{"formula": "Ag2CuMnO4", "sg": "C2/m", "xc": "r2SCAN+U", "largest atomic magnetic moment [μ_B]": 2.70, "spontaneous magnetization [T]": 0.24, "min(E_non-FM) − EFM [meV per magnetic atom]": -47}
{"formula": "Ra2BiPaO6", "sg": "R-3, rhombohedral", "xc": "r2SCAN", "density ρ [g/cm³]": 9.09, "energy relative to competing phases [meV atom⁻¹]": -10, "cohesive energy Ec [eV per atom]": 5.78}